Computed values

With ωB97M-V//ωB97X-D3(BJ), we obtain for gaseous RuF(CO)2 (name: dicarbonylfluororuthenium) a negative-ion energy change on relaxing from the neutral's geometry of -0.17 eV. Calculations on a Hf atom (in C16H41HfN4; bonded to 4 N, and to O of the surface) of reacted Hf(NEt2)4 (turned into C16H41HfN4 (with H from the slab, on O)) on amorphous SiO2 surface at a coverage of 4.1 OH per nm² (0.34 nm⁻² coverage) with PBEsol ΔSCF on r2SCAN+rVV10 geometries (remark: its lab check passed, but had no case like this; one small patch, and a learned potential made the glass; the surface is metastable, as it has a lower form; its calibration, in a metal, may not carry over; other products may be lower; less sure for a transition metal in a compound) yield an EB(Hf 4f7/2) (adsorbate-free surface E_vac = 0, calibrated to one experimental line) of 20.30 eV.